Computed values

Q: What does PBE give for hexagonal Mo$_2$TiN$_3$ (space group P$\bar{6}$m2)?
A: The D(E) averaged from about 0.2 eV below to about 0.2 eV above E$_F$ is 0.366 states/eV per atom.

Q: What does PBEsol give for cubic Pb$_2$YNbO$_6$ (space group Fm$\bar{3}$m)?
A: The ⟨ε$_∞$⟩ is 7.068, the static refractive index n(0) averaged over directions is 2.659 and the optical anisotropy Δn (n$_e$ − n$_o$) is 0.000.